First-principles data

Formula  Symmetry  Case  Method  Result
rhombohedral CaMg2WO6  R3, #146  -  PET-OMAD-S (machine-learned potential)  shear modulus (Hill average) 65.68 GPa; Young's modulus (Hill average) 168.3 GPa; elastic constant C11 234.6 GPa; elastic constant C12 101.0 GPa; elastic constant C13 68.29 GPa; elastic constant C33 215.5 GPa
rhombohedral ordered Hg0.25Zn0.75Se0.5Te0.5  R3m, #160  [1-100] axis strained by +2%, remaining dimensions unchanged  SCAN+rVV10  calculated band gap 0.00 eV